Calculations on a neutral As vacancy (site 3 of 6) in YSc3AlInAs6 in Pmm2 (24-atom cell, from the pure elements) with DFT (PBEsol) yield a formation energy of 1.82 eV.
Calculations on a neutral missing Ge atom (site 4 of 4) in trigonal ordered Si0.5Ge0.5 in P3m1, trigonal (Ge-rich limit, 32-atom supercell) with SCAN (remark: doubtful: it includes the strain energy of another functional's geometry) yield a formation energy of 3.71 eV.
Calculations on a neutral missing C atom (site 2 of 3) in rhombohedral ZrTa4C5 in R-3m, rhombohedral (40-atom simulation cell, with respect to the elemental phases) with PET-MAD-S 1.6 (machine-learned potential) yield a formation energy of 1.25 eV.
Calculations on a neutral missing As atom (site 3 of 5) in orthorhombic ordered In0.5Ga0.5As0.875Sb0.125 in Amm2, orthorhombic (32-atom simulation cell, with respect to the elemental phases) with DFT (PBEsol) yield a formation energy of 2.60 eV.
Calculations on a neutral missing O atom (3-fold site) in orthorhombic BaPbZr2O6 in Amm2, orthorhombic (30-atom simulation cell, with respect to the elemental phases) with DFT (PBEsol) yield a formation energy of 5.07 eV.
Calculations on a neutral missing Ga atom (site 2 of 7) in triclinic ordered In0.125Ga0.875Se in P1, triclinic (32-atom simulation cell, with respect to the elemental phases) with PBE+D3(BJ) (remark: doubtful) yield a formation energy of 1.93 eV.
With DFT (PBEsol), we obtain for a neutral Ta-on-Si antisite (next to 5 Si, 2 Ta and 3 W) in orthorhombic TaWSi4 in Cmmm, orthorhombic (36-atom simulation cell, with respect to the elemental phases) a formation energy of 2.36 eV.
Calculations on a neutral missing Hf atom (site 4 of 4) in triclinic Hf4Zr4C3N5 in P1, triclinic (32-atom simulation cell, with respect to the elemental phases) with r2SCAN+D3(BJ) (remark: doubtful: it includes the strain energy of another functional's geometry) yield a formation energy of 5.43 eV.
Calculations on a neutral Al-on-In antisite (site 5 of 5) in In5AlN6 in P3m1 (36-atom cell, from the pure elements) with DFT (PBEsol) yield a formation energy of -2.79 eV.
Calculations on a neutral missing Ir atom in A15 Ti3Ir in Pm-3n, cubic (Ir-rich limit, 32-atom supercell) with DFT (r2SCAN) yield a formation energy of 5.11 eV.
Calculations on a neutral missing Cs atom (site 2 of 2) in orthorhombic ordered Cs0.5Rb0.5Cl0.75Br0.25 in Pmm2, orthorhombic (biaxial ε∥ = +0.8% on (100) ≡ {110}_tet, 32 atoms/cell, μi from the pure elements) with MACE-MPA-0+D3(BJ) (machine-learned potential) yield a formation energy of 3.45 eV.
With DFT (PBE), we obtain for a neutral missing Rh atom (site 1 of 2) in rhombohedral Rh5PtB6 in R32, rhombohedral (24-atom simulation cell, with respect to the elemental phases) (remark: doubtful: it includes the strain energy of another functional's geometry) a formation energy of 2.30 eV.